- CdCl2 (space group Pnnm), (001) facet, 9.7 Å slab: WC (remark: doubtful: it includes the strain energy of another functional's geometry) surface energy per unit area 0.34 J/m2